First-principles data

| Formula | Symmetry | Method | Result |
|---|---|---|---|
| Ba1 Ni2 O3 | No. 65 | DFT-PBEsol | calculated bandgap energy 0.00 eV |
| Y6MoO12 | R-3 | DFT-PBEsol | ε_s 27.4 |